According to r2SCAN meta-GGA, silver interstitial in amorphous La2Si2O7 (charge -1 e, most stable site in each amorphous cell, cell-averaged) (remark: this method missed its lab check; a learned potential made the glass) has a d_NN of Ag of 2.41 Å.